r²SCAN gives a neutral Ba vacancy in NaBaBO3 (C2/m) (48-atom cell, from the pure elements) a defect formation energy of 9.07 eV.
r²SCAN predicts that a neutral Rb interstitial in Rb2PtBr2I4 (I4/mmm) (36-atom cell) has a maximum host-atom displacement of 0.130 Å.
r²SCAN predicts that Sc5SiSe5 (C2/m, No. 12) has a unit-cell parameter a of 12.22 Å, a unit-cell parameter b of 5.451 Å, a c-axis lattice parameter of 7.694 Å, a density of 4.425 g/cm3, an average nearest-neighbor distance of 2.693 Å and an interaxial angle β in the conventional cell of 108.4 °.
MGGAC gives CaScS2 (R-3m) a mean density of states in a window of roughly ±0.4 eV centred on E_F of 0.408 states/eV per atom.
SG4 predicts that a Cl atom occupying a P lattice site in TiPt5P (P4/mmm, No. 123) (1-in-4 replacement) has a substitution energy of 4.19 eV.
GGA-PBEsol gives the (10-11) surface of BaSi2 (P6/mmm) (8.7 Å film) a calculated band gap of 0.00 eV. In the lab, bulk BaSi2 (phase not stated) shows a band gap of 1.3 eV (approximate value).
HSE gives a neutral B vacancy in SrInB2O6 (R-3, No. 148) (vs. pure elements, 40 atoms/cell) (remark: doubtful: it includes the strain energy of another functional's geometry) a defect formation energy of 5.41 eV.
r²SCAN+rVV10 predicts that a C atom occupying a P lattice site in ZrP2S6 (P4_2/m, No. 84) (1-in-8 replacement) has a substitution energy of 2.74 eV.
HSE06+D3 predicts that CuC4NH3I (P-1, No. 2) has an atomic volume of 13.2 Å^3/atom.
r²SCAN gives a Cr2Pt6B(111) slab (Fm-3m, No. 225) (t_film = 4.6 Å) a surface formation energy of 1.66 J/m^2.
r²SCAN+SOC predicts that a neutral Sb vacancy (9-fold site) in CaCu6Sb4 (P3, No. 143) (vs. pure elements, 33 atoms/cell) (remark: doubtful: it includes the strain energy of another functional's geometry) has a defect formation energy of 1.07 eV.
GGA-PBEsol gives a Zr2RuGe2(100) slab (P4/mbm, No. 127) (t_film = 12.9 Å) a surface formation energy of 2.11 J/m^2.
r²SCAN gives a NdP5(001) slab (P2_1/m, No. 11) (t_film = 5.2 Å) a net spin moment of 0.50 μB per atom.
HSE predicts that a neutral Hg antisite on the Rh site in RhHg2 (P4/mmm, No. 123) (24 atoms/cell) has a mean density of states in a window of roughly ±0.4 eV centred on E_F of 0.293 states/eV per atom.
BEEF-vdW gives a TiNb2Mo3(110) slab (P4/mmm, No. 123) (t_film = 9.0 Å) (remark: doubtful: it includes the strain energy of another functional's geometry) a surface formation energy of 2.46 J/m^2.
vdW-DF3-opt1 predicts that the (100) surface of ZrCoBC (P4/nmm) (8.4 Å film) (remark: doubtful: it includes the strain energy of another functional's geometry) has a surface formation energy of 3.18 J/m^2.
SG4 gives Ba4TeSeI2 (Cmmm) a mean density of states in a window of roughly ±0.4 eV centred on E_F of 0.429 states/eV per atom.
GGA-PBEsol gives neutral interstitial H in AcHgO6I (P312, No. 149) (vs. pure elements, 27 atoms/cell) a defect formation energy of 1.80 eV.
r²SCAN+D3(BJ) gives a Ru5Rh(10-10) slab (R32, No. 155) (t_film = 6.7 Å) an E_vac − E_F of 4.48 eV.
GGA-PBEsol gives a (100) film of SrMgAg (about 9 Å thick (on the ordered crystal's own axes), with Hg for the outermost Ag) an E_vac − E_F of 3.09 eV.
LDA gives FeSb2 (Pnnm, No. 58) a mean density of states in a window of roughly ±0.2 eV centred on E_F of 0.486 states/eV per atom.
r²SCAN-L predicts that a P atom occupying a C lattice site (next to 3 Hf and 3 Ti) in HfWTi2C4 (R-3m, No. 166) (1-in-16 replacement) (remark: doubtful: the cells may differ in a second way, such as a distortion that only some of them made, so their differences needn't come from the stated change) has a mean density of states in a window of roughly ±0.4 eV centred on E_F of 0.230 states/eV per atom.
r²SCAN-L predicts that CuBiHfS4 (Imma) has a calculated widest band gap in the vicinity of the Fermi level of 0.625 eV and a calculated energy of the lowest unoccupied state relative to the highest occupied state of 0.625 eV.
r²SCAN+D3(BJ) gives a neutral Mg vacancy in Mg3Y3CuZnGa (P3, No. 143) (vs. pure elements, 27 atoms/cell) a defect formation energy of 1.88 eV.